DFT results

Q: What does HSE06 give for trigonal NbTaCS2 (space group P3m1)?
A: The computed band-gap energy is 0.00 eV.

Q: What does HSE06 give for monoclinic lithium erbium yttrium selenide (Li3Er2YSe6) (space group C2/m) (remark: 4f levels left out)?
A: The computed band-gap energy is 2.42 eV.

Q: What does HSE06 give for CuZn2(AsO4)2 (space group P-1)?
A: The computed band-gap energy is 4.08 eV.

Task: estimate the HSE06 result for monoclinic Ba2HgB2O6 (space group C2/m).
Answer: computed band-gap energy 2.95 eV

Q: What does HSE06 give for Ba(SCN)Cl (space group P21/m)?
A: The computed band-gap energy is 5.25 eV.

Task: estimate the r²SCAN result for tetragonal Sc-Ir-Ga compound Sc2IrGa (space group P4/mmm).
Answer: computed band-gap energy 0.00 eV

Q: What does GW (G₀W₀@r2SCAN) give for tetragonal Li4NH (space group I4_1/a)?
A: The computed band-gap energy is 3.53 eV.

Task: estimate the r²SCAN result for tetragonal Ti-Cu-Ag compound Ti8Cu3Ag (space group P4/mmm).
Answer: computed band-gap energy 0.00 eV

Task: estimate the HSE06 result for Ba5P2OSe (space group Cmc21).
Answer: computed band-gap energy 1.25 eV

Task: estimate the HSE06 result for monoclinic sodium thallium indium oxide (Na2TlInO4) (space group P2/m).
Answer: computed band-gap energy 2.41 eV

Q: What does r²SCAN give for NaSrBeF5 (space group C2/c)?
A: The computed band-gap energy is 7.19 eV.

Task: estimate the r2SCAN+rVV10 result for triclinic C14H32Br6P2Se (space group P-1).
Answer: computed band-gap energy 2.31 eV